Nb4GaC2 (R-3m); DFT-PBEsol; calculated band gap 0.00 eV
HfNb3O8 (hafnium niobium oxide) (R-3m), under biaxial strain of -2% in the (0001) plane; DFT-PBEsol; calculated band gap 0.00 eV